Simulation summary

| crystal | system | method | remark | result |
|---|---|---|---|---|
| dried non-crystalline SiO$_2$ with strained, surface-exposed Si and free OH at an areal density of 1.4 nm⁻² | C atom (bonded to 3 H and C; 1.8 Å above the adsorbate-free surface's top heavy atom) of intact adsorbed Hf(MeCp)2Me(OMe), coverage 0.69 per nm² | r²SCAN ΔSCF on r²SCAN+rVV10 geometries | its lab check passed, but had no case like this; one small patch, and a learned potential made the glass; the surface is metastable, as it has a lower form | BE(C 1s) relative to E$_{vac}$ of the surface prior to adsorption (single-line experimental calibration) 290.46 eV |
| Ru(0001) with a quarter monolayer of atomic oxygen adsorbed at hcp hollows in a (2×2) arrangement | C atom (bonded to 3 H and S) of intact adsorbed MeSH, coverage 0.99 per nm² | RPBE ΔSCF on r²SCAN+rVV10 geometries | its lab check passed, but had no case like this | C 1s binding energy (referenced to the Fermi level, calibrated to one measured line) 284.84 eV |
| Mo(110), with half a layer of O in threefold hollows (2×1) | C atom (in C6H6, which has no bond to the surface; bonded to H and 2 C; one of 6 alike) of reacted (benzene)(1,3-cyclohexadiene)ruthenium (split into C6H8Ru (on Mo and O) and C6H6 (with no bond to the surface)), coverage 0.89 per nm² | r²SCAN ΔSCF on r²SCAN+rVV10 geometries | its lab check passed, but had no case like this; other products may be lower; a charge-transfer final state, so the main line may lie higher | C 1s binding energy (referenced to the Fermi level, calibrated to one measured line) 284.23 eV |
| pristine p(2×2)-reconstructed Si(100) with buckled dimers | C atom (in C6H18N3Sn; bonded to 3 H and N; one of 6 alike) of reacted Sn(NMe2)4 (split into C6H18N3Sn (on Si) and C2H6N (on Si)), coverage 0.85 per nm² | PBEsol ΔSCF on r²SCAN+rVV10 geometries | its lab check passed, but had no case like this; other products may be lower | BE(C 1s) relative to E$_{vac}$ of the surface prior to adsorption (single-line experimental calibration) 290.70 eV |
| aminated monoclinic HfO2(001), with 3.8 bridging NH2 and 3.8 bridging OH per nm² | C atom (bonded to 3 H and C) of intact adsorbed acetic acid, coverage 0.95 per nm² | HSE06 ΔSCF on r²SCAN+rVV10 geometries | its lab check passed, but had no case like this; the surface is metastable, as it has a lower form; at best metastable, as a reacted form is lower; a bond of the surface opens | BE(C 1s) relative to E$_{vac}$ of the surface prior to adsorption (single-line experimental calibration) 289.75 eV |
| bare RuAl(110) surface | C atom (in C2H5N; bonded to 3 H and N) of reacted Ta(NMe2)5 (split into C8H24N4Ta (on Al and Ru), C2H5N (on Al and Ru) and H (on Ru)), coverage 1.00 per nm² | r²SCAN ΔSCF on r²SCAN+rVV10 geometries | its lab check passed, but had no case like this; other products may be lower | C 1s binding energy (referenced to the Fermi level, calibrated to one measured line) 285.77 eV |
| bare Ir(111) | C atom (in C6H14NSi; bonded to H, N and 2 C; one of 2 alike) of reacted SiH3(NiPr2) (split into C6H14NSi (on Ir) and 3 × H (on Ir)), coverage 0.98 per nm² | r²SCAN ΔSCF on r²SCAN+rVV10 geometries | its lab check passed, but had no case like this; other products may be lower; the hole is probably overscreened in this small cell; a charge-transfer final state, so the main line may lie higher | C 1s binding energy (referenced to the Fermi level, calibrated to one measured line) 285.84 eV |
| bare a-InGaZnO$_4$ | C atom (bonded to 3 H and C) of intact adsorbed EtOH, coverage 0.86 per nm² | r²SCAN ΔSCF on r²SCAN+rVV10 geometries | its lab check passed, but had no case like this; one small patch, and a learned potential made the glass | BE(C 1s) relative to E$_{vac}$ of the surface prior to adsorption (single-line experimental calibration) 290.84 eV |